Simulation summary

an extra Sn atom in hydrogenated amorphous silicon carbide (SiC:H) with 42% H, charge 0, mean over cells by PBEsol on r2SCAN geometries (remark: not checked against measurements; the glass is a bond-switching model; a lower path may be missing) -> overall barrier to travel 10 Å from the most stable position 2.49 eV
Si in place of Co at the CoSi(001) (B20)/Ru(0001) coincidence interface, area per antisite 0.96 nm², commensurate at 5:15 surface cells, twist angle of 11.6°, in-plane strains of 2.5% and -1.4% in Ru by RPBE (remark: not checked against measurements; an idealized interface, with no sites tried inside the Ru; the interface was relaxed in a higher electronic state) -> E_seg,min (from a substitutional site in bulk CoSi, negative if bound) -2.31 eV
SiClF* → SiCl* + F* on Co/Si-terminated CoSi2(110) by optB88-vdW//rev-vdW-DF2 (remark: the same calculation in rev-vdW-DF2 missed its lab check) -> Ea from the adsorbed reactant 0.70 eV
Y single atom on defective free-standing 1H-MoSe2 monolayer with a four-atom vacancy (1 Mo + 3 neighbouring Se) cut from the upper side by RPBE on r2SCAN+rVV10 geometries (remark: not checked against measurements; assumes that the spin changes freely; leaving the opening costs more) -> through-layer migration barrier for an atom landing on the upper face, relative to its landing site 0.62 eV, energy barrier for penetration through the sheet from below, measured from the landing site 0.26 eV, through-plane migration barrier across the sheet from the deepest site 0.85 eV
amorphous Ga-Zn oxide (Ga:Zn = 2:1), Zn atom (bonded to 5 O; to 6 O without the defect; 2.34 Å from the defect) at an O vacancy (charge 0; the missing O was bonded to 2 Ga and 1 Zn; nearest metals Ga at 1.5 Å, Ga at 1.5 Å, Zn at 2.3 Å, Ga at 2.9 Å and Ga at 3.3 Å) by r²SCAN (remark: such values missed their lab check; a learned potential made the glass) -> ⁶⁷Zn NMR quadrupolar coupling parameter C_Q 14.9 MHz, asymmetry ηQ of the quadrupole coupling tensor 0.40
V_O with added N near the a-HfO2/a-SiO2 interface, at a depth of 2.7 Å in amorphous HfO2 from interface 1 by HISS (remark: one site in one model; shallow levels aren't counted; the passivant doesn't stay bonded at the defect; the defect moves or rebonds away from this site; includes a wider rearrangement of the stack; a more oxidized form may be more stable) -> preferred charge state for a Fermi level at the valence band top of amorphous HfO2 5 e, equilibrium defect charge in the n-type limit, EF = EC of amorphous HfO2 -1 e
OsAl in Pm-3m, #221, freestanding 1.91-nm-thick (110)-oriented thin film, 9-layer slab by RPBE on rescaled r2SCAN geometries (remark: not checked against measurements) -> excess energy with respect to bulk at 0 K 0.202 eV per atom, excess energy per unit nominal surface area at 0 K 2.24 J/m^2
elementary step AlH(CH3)2* + * → AlH(CH3)* + CH3* on Al-terminated NiAl(100) by rev-vdW-DF2 (remark: this method missed its lab check; the saddle has no imaginary mode on a rigid slab) -> Ea from the adsorbed reactant 0.00 eV, apparent activation energy relative to the gas-phase reactant -2.17 eV
hydrogenated amorphous silicon carbide (SiC:H) with 42% H (modelled as Si40C44H60), reaction Si-H + H2S → Si-SH + H2 of one molecule with one Si-H bond, lowest found in a search over such bonds by r2SCAN on r2SCAN+rVV10 geometries (remark: the same calculation in r2SCAN+rVV10 missed its lab check on reaction energies; the glass is a bond-switching model) -> reaction energy ΔE (from the isolated molecule and bare glass, byproduct released as gas, negative if favorable) -0.48 eV
bare Al(111) substrate, ordered monolayer of the amine C8H19N (R-NH2 → RNH2*, R = octyl) by r2SCAN+rVV10 on rev-vdW-DF2 geometries (remark: not checked against measurements; a thicker slab binds a little more weakly; a small difference, which magnifies errors) -> energy change per molecule added on taking the packing density from 3.63 to 4.15 per nm² (negative if energy is released) -0.9 eV, energy change per molecule added on taking the packing density from 4.15 to 4.84 per nm² (negative if energy is released) -0.8 eV
Ti adatom on freestanding pristine h-BN monolayer, biaxially stretched by 6% by HSE06+rVV10 on r2SCAN+rVV10 geometries (remark: the same calculation in r2SCAN+rVV10 missed its lab check) -> Eb at the lowest-energy site, relative to the free atom (positive = bound) 1.01 eV, saddle-point energy for passing through, measured from the free-atom limit 2.06 eV
a-GaZnO (Ga:Zn = 5:1), O atom (neighbours Ga at 1.77 Å (which has 4 O), Ga at 1.79 Å (4 O); 2.09 Å from the defect) at an O vacancy (charge +2; the missing O was bonded to 3 Ga; nearest metals Ga at 1.6 Å, Ga at 2.2 Å, Ga at 2.6 Å, Ga at 3.3 Å and Ga at 3.4 Å), broadening of 1 eV, energy axis shifted so the ZnO peak matches experiment by r2SCAN with a full core hole (remark: such values missed their lab check; a learned potential made the glass; includes a lasting rearrangement of the glass) -> E_onset (O K-edge, σ = 0.25 Mb) 531.54 eV, center of gravity of the O K-edge absorption from 528 to 548 eV 538.32 eV, energy of the sole O K-edge XANES peak 534.2 eV